PBEsol gives vanadium disilicide (Fddd) a lowest optical-branch frequency at the BZ center (negative for an imaginary mode) of 201.7 1/cm. r²SCAN gives Pb2TiNbO6 (P4/mmm) (+2% biaxial strain in the (001) plane) a lowest optical-branch frequency at the BZ center (negative for an imaginary mode) of -61.30 1/cm. PBEsol gives thallium phosphide (I4/m) (at 1 GPa) a lowest optical-branch frequency at the BZ center (negative for an imaginary mode) of 27.44 1/cm. r2SCAN+rVV10 gives SnSeS4 (P2/m) (at 4 GPa) a lowest optical-branch frequency at the BZ center (negative for an imaginary mode) of -49.38 1/cm. LDA predicts that LiHfNO (P-6m2) has a lowest optical-branch frequency at the BZ center (negative for an imaginary mode) of 253.7 1/cm. PBEsol gives potassium azide (P4/mmm) a lowest optical-branch frequency at the BZ center (negative for an imaginary mode) of 84.89 1/cm, a direction-averaged optical dielectric constant of 2.480, a mean long-wavelength refractive index of 1.575 and a Δn (n_e − n_o) of 0.423. As measured, KN3 (I4/mcm) has an electronic permittivity of 2.3 and a size of the birefringence of 0.14 (at 589 nm, approximate value). PET-OMat-S (machine-learned potential) gives bismuth oxyselenide (I4/mmm) (+3% biaxial strain in the (100) plane, other dimensions held) a lowest optical-branch frequency at the BZ center (negative for an imaginary mode) of -56.18 1/cm. PBEsol gives Li4Sr3SnGeN6 (Cm) a lowest optical-branch frequency at the BZ center (negative for an imaginary mode) of 43.59 1/cm, a direction-averaged optical dielectric constant of 5.805 and a mean long-wavelength refractive index of 2.409. HSE06 predicts that Cs2ZnF5 (P4/mmm) (+2% biaxial strain in the (001) plane) has a lowest optical-branch frequency at the BZ center (negative for an imaginary mode) of 47.88 1/cm. r²SCAN gives SrPdSb (P-6m2) a lowest optical-branch frequency at the BZ center (negative for an imaginary mode) of 88.90 1/cm. PBEsol predicts that AgIn5S4Se4 (P-42m) has a lowest optical-branch frequency at the BZ center (negative for an imaginary mode) of 34.48 1/cm, an orientation-averaged phonon thermal conductivity at 300 K of 2.328 W/(m K), a κ_L perpendicular to c at 300 K of 2.796 W/(m K), a lattice thermal conductivity κ_L along c at 300 K of 1.392 W/(m K) and an average lattice thermal conductivity of the isotopically pure crystal at 300 K of 2.342 W/(m K). PBEsol gives CaAgCl3 (P-31m) a lowest optical-branch frequency at the BZ center (negative for an imaginary mode) of 32.25 1/cm, a direction-averaged optical dielectric constant of 3.413, a mean long-wavelength refractive index of 1.847 and a Δn (n_e − n_o) of -0.071. CAM-B3LYP predicts that Na4H2O2BrCl (Pm) (-1% uniaxial strain along [010]) has a lowest optical-branch frequency at the BZ center (negative for an imaginary mode) of 67.80 1/cm. PBEsol predicts that Hf3NbC4 (Cmmm) has a lowest optical-branch frequency at the BZ center (negative for an imaginary mode) of 139.3 1/cm, a λ_ep of 0.392 and a 300 K electron mean free path of 9.479 nm. SevenNet-0 (machine-learned potential) gives YSc2Ga2N5 (I4/mmm) a lowest optical-branch frequency at the BZ center (negative for an imaginary mode) of -142.5 1/cm. r²SCAN predicts that KScMnCl6 (P312) has a lowest optical-branch frequency at the BZ center (negative for an imaginary mode) of 63.80 1/cm.